First-principles data

Compound  Space group  System  Functional  Result
W-Mo compound WMo2  C2/m, #12  +5.4% [010]/[001] shear strain  r²SCAN  average distance from each atom to its closest neighbor 2.691 Å; d_min(W–first shell) 2.691 Å; longest center-to-vertex distance in the W coordination polyhedron 2.777 Å
MoReSe4  -  sheet  GGA-PBEsol  average distance from each atom to its closest neighbor 2.502 Å; vertical distance between the top and bottom atoms 3.585 Å; lattice constant a 3.184 Å; b-axis length 5.680 Å; average Se-site bond length (3 nearest neighbors) 2.523 Å
AlB2N3  Cmc21  +3.6% shear strain between [010] and [001]  GGA-PBE  average distance from each atom to its closest neighbor 1.616 Å; d_min(B–first shell) 1.550 Å; longest center-to-vertex distance in the B coordination polyhedron 1.655 Å
LaYSc2O6 (lanthanum yttrium scandium oxide)  P-6m2, #187  +3% strain along [1-100], no Poisson relaxation  GGA-PBE  average distance from each atom to its closest neighbor 2.142 Å; d_min(Y–first shell) 2.344 Å; longest center-to-vertex distance in the Y coordination polyhedron 2.388 Å
SnSSe  -  free-standing 2D crystal, both in-plane lattice constants changed by +1%  GGA-PBEsol  average distance from each atom to its closest neighbor 2.628 Å; vertical distance between the top and bottom atoms 3.212 Å; d_min(Sn–first shell) 2.590 Å; longest center-to-vertex distance in the Sn coordination polyhedron 2.701 Å
HfVSe4 (hafnium vanadium selenide)  P-3m1, #164  +2% (0001) biaxial strain, out-of-plane dimension fixed  PBE+D3(BJ)  average distance from each atom to its closest neighbor 2.595 Å; d_min(Hf–first shell) 2.651 Å; longest center-to-vertex distance in the Hf coordination polyhedron 2.652 Å
ScInAl2N4 (scandium indium aluminum nitride)  P2/m, #10  +1.2% [001]/[010] shear strain  GGA-PBEsol  average distance from each atom to its closest neighbor 2.106 Å; d_min(In–first shell) 2.246 Å; longest center-to-vertex distance in the In coordination polyhedron 2.275 Å
Na2LaYO4 (sodium lanthanum yttrium oxide)  C2/m, #12  -3% strain along [100], no Poisson relaxation  r²SCAN  average distance from each atom to its closest neighbor 2.346 Å; d_min(La–first shell) 2.405 Å; longest center-to-vertex distance in the La coordination polyhedron 2.433 Å